Simulation summary

formula & symmetry & case & theory & surface energy per unit area [J/m²] \\
\hline
trigonal V$_2$Mn$_4$Al$_3$ & P$\bar{3}$m1 & (10$\bar{1}$0) surface & r²SCAN & 2.0 \\